Computed values

Crystal; Space group; Method; Remark; Result
monoclinic Rb2BaCd2S4; C2/m; DFT (PBEsol); doubtful; hole effective mass mh* harmonically averaged over directions 1.261 m_0
monoclinic ordered WS1.5Te0.5; C2/m; rev-vdW-DF2; -; hole effective mass mh* harmonically averaged over directions 0.859 m_0
tetragonal BeHgS2; I-42d; r2SCAN meta-GGA; -; hole effective mass mh* harmonically averaged over directions 0.545 m_0
high cristobalite (silica); -; HSE06 hybrid DFT; doubtful; hole effective mass mh* harmonically averaged over directions 1.473 m_0
SrIn2P2; R-3m; r2SCAN meta-GGA; -; hole effective mass mh* harmonically averaged over directions 0.143 m_0
tetragonal ordered Li2TlI0.5Cl2.5; I-42m; HSE06 hybrid DFT; doubtful; hole effective mass mh* harmonically averaged over directions 1.889 m_0
tetragonal NaCuC2; P4/mmm; PBEsol+D3(BJ); -; hole effective mass mh* harmonically averaged over directions 1.676 m_0
monoclinic MgHg2Te3; Cc; PBEsol+D3(BJ); -; hole effective mass mh* harmonically averaged over directions 0.105 m_0
triclinic SnSi6Ge5; P1; DFT-LDA; doubtful: the gap is so narrow that the bands may be inverted; hole effective mass mh* harmonically averaged over directions 0.304 m_0
monoclinic Sr3AlGaAs4; C2; DFT (PBEsol); -; "hole effective mass mh* harmonically averaged over directions 0.230 m_0; energy of mixing ΔE_mix (reference states: Sr3Ga2As4 and Sr3Al2As4, both in space group C2/c) 0.455 meV per atom"
Ge2Bi3SbTe8; Pm; optB88-vdW; -; hole effective mass mh* harmonically averaged over directions 0.138 m_0
rhombohedral ScSiSe3; R-3; r2SCAN+D3(BJ); -; hole effective mass mh* harmonically averaged over directions 2.196 m_0